Simulation summary

We ran MEAM (force field) on tetragonal Mn4Ni5 [#139] (remark: not the ground state) and found that its lowest optical phonon at the zone centre (negative if imaginary) is 149.9 cm⁻¹. We ran rVV10 on C28H20N2O2S2 [P21/c] (at 0.5 GPa) and found that its lowest optical phonon at the zone centre (negative if imaginary) is 31.41 cm⁻¹. When rhombohedral Mn6Te5S [#155] is calculated with PBEsol (remark: not the ground state), the lowest optical phonon at the zone centre (negative if imaginary) is 50.61 cm⁻¹. We ran PBEsol on cubic IrMgIn3 [#221] and found that its lowest optical phonon at the zone centre (negative if imaginary) is 45.58 cm⁻¹. When MgTi2C [R3m] is calculated with HSE06, the lowest optical phonon at the zone centre (negative if imaginary) is 114.5 cm⁻¹. When tetragonal CoPtNiGa [#129] is calculated with MACE-MPA-0 (machine-learned potential), the lowest optical phonon at the zone centre (negative if imaginary) is 69.41 cm⁻¹. When monoclinic S2As2O9 [#14] (under 2 GPa) is calculated with rVV10, the lowest optical phonon at the zone centre (negative if imaginary) is 32.10 cm⁻¹. We ran SevenNet-0 (machine-learned potential) on orthorhombic GaScO3 [#63] and found that its lowest optical phonon at the zone centre (negative if imaginary) is 98.89 cm⁻¹.